LaBiN2Br2 (space group Pmm2) by PET-OMat-S (machine-learned potential) (remark: doubtful: it includes the strain energy of another functional's geometry) => E_f -0.47 eV/atom
Y3TaO7 (space group Cmcm) by MACE-MPA-0 (machine-learned potential) => E_f -3.56 eV/atom
RuNiSi2 (space group Pmn21) by SevenNet-0 (machine-learned potential) => E_f -0.60 eV/atom
ordered Mg0.5Zn0.5O (space group C2/c) by DFT-LDA (remark: doubtful: it includes the strain energy of another functional's geometry) => E_f -2.20 eV/atom
TaMoN2 (space group P-3m1) by PET-OMAD-S (machine-learned potential) => E_f -0.86 eV/atom
CaZnTi2O6 (space group P4/mmm) by MACE-MPA-0 (machine-learned potential) => E_f -2.63 eV/atom
K3SI (space group R3) by DFT (PBE) => E_f -1.22 eV/atom
Zr4S3Se5 (space group P3m1) by DFT-LDA => E_f -1.42 eV/atom
Cd3S2Se (space group Cm) by SCAN (remark: doubtful: it includes the strain energy of another functional's geometry) => E_f -0.74 eV/atom
LuGa2AlO6 (space group R3) by DFT (PBEsol) => E_f -2.67 eV/atom
Ru2Rh (space group C2/c) by DFT-LDA => E_f 0.00 eV/atom
CdZn5Te6 (space group C222) by DFT (PBE) (remark: doubtful: it includes the strain energy of another functional's geometry) => E_f -0.27 eV/atom
VWO5 (space group I4mm) by DFT (PBE) (remark: doubtful: it includes the strain energy of another functional's geometry) => E_f -2.12 eV/atom
SnSeTe, sheet by PET-OMat-S (machine-learned potential) => E_f -0.21 eV/atom
LiNi6P4 (space group P-6m2) by DFT (PBE) => E_f -0.55 eV/atom
YGa2N3 (space group P-3m1) by DFT-LDA (remark: doubtful: it includes the strain energy of another functional's geometry) => E_f -0.82 eV/atom
TiSiO4 (space group F-43m) by DFT (PBE) => E_f -2.91 eV/atom
Cs5RbFe2O5 (space group Cm) by PBE+U => E_f -1.43 eV/atom
In7N2P3As2 (space group Cm) by SevenNet-0 (machine-learned potential) => E_f -0.03 eV/atom
Ni3Ag2CuSn2 (space group Pmm2) by LAK (remark: doubtful: it includes the strain energy of another functional's geometry) => E_f 0.16 eV/atom
ordered PtGe0.25Si0.75 (space group R3m) by DFT (PBE) => E_f -0.48 eV/atom
GaAlB2N4 (space group P3m1) by MACE-MPA-0 (machine-learned potential) (remark: doubtful: it includes the strain energy of another functional's geometry) => E_f -0.37 eV/atom
Zr2TiS6 (space group P-3m1) by DFT (PBE) => E_f -1.17 eV/atom
BaPbCu2O4 (space group Amm2) by DFT (PBEsol) (remark: doubtful: it includes the strain energy of another functional's geometry) => E_f -1.19 eV/atom
Ti3Nb2C2N3 (space group Imm2) by r2SCAN meta-GGA => E_f -1.37 eV/atom
ordered Ge0.5SiSn0.5C (space group Imm2) by r2SCAN meta-GGA => E_f 0.21 eV/atom
GeSb2S4 (space group R3m) by DFT-LDA => E_f -0.29 eV/atom
CoPtAl2 (space group P4/mmm) by PET-OMat-S (machine-learned potential) => E_f -0.77 eV/atom
NiIn4AuSn4 (space group C2) by PET-OMat-S (machine-learned potential) => E_f -0.11 eV/atom
ScInGa2O6 (space group P-3m1) by DFT (PBE) (remark: doubtful: it includes the strain energy of another functional's geometry) => E_f -2.15 eV/atom
Ti2NbTa2Si5 (space group R3m) by r2SCAN+D3(BJ)-ATM => E_f -0.27 eV/atom
Cr2RhP2O10 (space group P21/c) by PBE+U => E_f -2.27 eV/atom